PBEsol predicts that the band of the scissor of GeH2 bonded to two Si (one mode per cell) at the reacting site before the step H* + H* → H2(g) (with both atoms from the first of two neighbouring top atoms that aren't dimerised (SiH-H and GeH-H); each site atom also has an outer H) on Si(001)-(2×1):H surface (2.4 nm² cell) (remark: not checked against measurements) has a surface-normal component of the infrared intensity per cell of 5.4 km/mol. r²SCAN+rVV10 gives (0001)-oriented wurtzite GaN between short-circuited (110)-oriented NiAl electrodes (8 cation planes thick, CsCl-type NiAl strained to fit the film, abrupt single-domain model) (remark: this method missed its lab check; a band edge is near the Fermi level in r2SCAN+rVV10, so carriers may spill into the film; includes any change in the interface's bonding) an n-type SBH difference between polarization states (away from minus toward the electrode) of -0.85 eV, an electron barrier change ΔΦn upon switching, scaled to the thick-film limit (polarization away from the electrode minus toward it) of -0.83 eV and a λ_eff of the electrode/film interface of -0.027 Å. RPBE//rev-vdW-DF2 predicts that the reaction Ir(MeCp)(cod)(g) + 5 HCHO(g) → Ir(s) + 19/6 cyclo[C(CH2)CHCHCHCH](g) + 5 H2O(g) (cod: 1,5-cyclooctadiene) (remark: this method missed its lab check, putting depositions too far uphill) has a reaction energy without zero-point or thermal corrections of -1.99 eV, a ΔG_rxn (200 °C, each gas at 1 bar) of -3.67 eV, a ΔG_rxn (300 °C, each gas at 1 bar) of -4.03 eV and a ΔG_rxn (400 °C, each gas at 1 bar) of -4.39 eV. transition-state theory on r²SCAN+rVV10 predicts that the reaction C2H5S2* + H* → ethanedithiol at a full inhibitor layer of 1,2-ethanedithiol (bound by ethanedithiol + NH2* → C2H5S2* + NH3; 3.4 per nm²) on amorphous Si3N4 with 4.3 NH2 and 4.3 NH per nm² (1.16 nm² cell) (remark: this method missed its lab check on layers' densities and losses; a lower path may exist; its edge-sharing tetrahedra may be unusually reactive; one patch of a glass that a learned potential made; the adsorbed product is no minimum; the products lie above the transition state; the reference surface relaxed to a lower form; the slab has a lower form; with estimated vibrations) has a log10 of net reaction events per site per second at 150 °C, disregarding competing reactions of -23.3, a log10 of net reaction events per site per second at 250 °C, disregarding competing reactions of -15.5, a log10 of net reaction events per site per second at 350 °C, disregarding competing reactions of -10.3 and a log10 of net reaction events per site per second at 450 °C, disregarding competing reactions of -6.5. r²SCAN ΔSCF gives a defect pair of an oxygen interstitial and a zirconium substitutional on hafnium in m-HfO2 (charge -2, atom: Zr with 8 O at 2.08 to 2.52 Å, part of the defect) (remark: such values missed their lab check, which had only other elements; less sure, as charge may have moved towards the hole) a Zr 3d binding energy minus that of zirconium substituting for hafnium in charge state 0 of -0.47 eV and a final-state component of the Zr 3d CLS (vs. Zr_Hf with q = 0) of -0.11 eV. r²SCAN-D4//ωB97X-D3(BJ) gives the gas-phase dissociative electron attachment e⁻ + ZnEt(SH) → ZnEt + SH⁻ (remark: not checked against measurements) a thermodynamic energy threshold E_thr at 0 K of 1.38 eV. PBEsol on r²SCAN geometries predicts that Sn_Ru substitutional defect in amorphous Ru37Ta37N26 (mean over sites) (remark: not checked against measurements; a learned potential made the glass; only 2 sites gave a value) has a ΔE_sub, reference: bulk Sn, bulk Ru of 0.37 eV. HSE06 gives B on Si's site next to interstitial H in Si2N2O (Cmc21) (charge -1, spin 1/2, about C1 symmetry, nucleus: N with 3 Si at 1.71 to 1.74 Å, 2.59 Å from the atom with the most spin) (remark: this charge is never the stable one) an isotropic ¹⁴N hfcc of 4.96 MHz, a dipolar hyperfine coupling T of ¹⁴N (A∥ = A_iso + 2T) of 1.67 MHz, a quadrupolar coupling constant CQ for nitrogen-14 of -2.26 MHz, an asymmetry parameter η of 0.09, a Voronoi spin population of the atom of 0.027 electrons and a spin-up minus spin-down s occupation in the atom's PAW sphere of 0.002 electrons. r2SCAN gives an O atom (bonded to 1 In and 2 Ga; 3.50 Å from the defect) at interstitial H (charge -1; as H on metal; nearest metals Ga at 1.6 Å, Ga at 2.5 Å, In at 2.7 Å, Ga at 3.2 Å and Ga at 3.8 Å) in amorphous InGaZnO4 of low density (5.24 g/cm³) (remark: not checked against measurements; a learned potential made the glass; usually not the lowest form at this charge; without the cell's charged background, about 0.2 eV higher per unit of positive charge; with the core hole its sign may differ) an initial-state contribution to the O 1s binding energy shift from the average over O atoms in the defect-free film of 0.34 eV and an initial-state O 1s core-level shift (CLS) from the same atom's binding energy in the pristine structure of 0.01 eV. r²SCAN+rVV10 gives the reaction Ca* + HCOOH(g) → Ca(HCOO)* + H* (on O) at a top Ca atom (originally bonded to 5 O) on pristine CaO(100) surface (1.37 nm² cell) (remark: not checked against measurements) a reaction energy of the ligand's uptake of -2.32 eV. CCSD(T)//ωB97X-D3(BJ) predicts that the gas-phase electron-impact dissociative ionization SiCl3(NCO) + e⁻ → NCO⁺ + SiCl3 + 2e⁻ (remark: not checked against measurements) has a thermodynamic energy threshold E_thr at 0 K of 16.81 eV. scalar-relativistic CCSD(T) predicts that an isolated neutral Zr–Ba atom pair (lowest electronic state found, spin-unrestricted) (remark: unlike r2SCAN's) has a number of spin-up minus spin-down electrons with the atoms 2 Å apart of 0.00 and a number of spin-up minus spin-down electrons with the atoms 2.2 Å apart of 0.00.